{"compound": "N on O's site with added H near the interface of amorphous Al2O3 on β-Ga2O3(-201)", "system": "at a depth of 1.1 Å inside the β-Ga2O3, measured from interface 1", "method": "r2SCAN", "remark": "one site in one model; the passivant doesn't stay bonded at the defect; includes a wider rearrangement of the stack; the same calculation in HSE06 missed its lab check", "E(+2/0) − EV(β-Ga2O3) [eV]": 0.66}
{"compound": "C on O's site with added H near the interface of amorphous SiO2 on β-Ga2O3(-201)", "system": "3.2 Å into the β-Ga2O3 from interface 1", "method": "TASK", "remark": "one site in one model; a metastable level in HSE06; the passivant doesn't stay bonded at the defect; its depth differs with its charge; the same calculation in HSE06 missed its lab check", "E(0/-1) − EV(β-Ga2O3) [eV]": 1.72}